Within DD-PBE0 on HSE06 geometries, the Mg_Ga–Zn_Ga complex in α-GaN (charge 0, spin 1, about Cs symmetry, nucleus: Ga with 4 N at 1.91 to 1.96 Å, 3.88 Å from the atom with the most spin, mean of 2 alike) (remark: probably depends on the cell's size) is found to have a quadrupole coupling eQVzz/h of ⁶⁹Ga of -10.8 MHz and a net spin on the atom (in its Voronoi cell) of -0.001 electrons.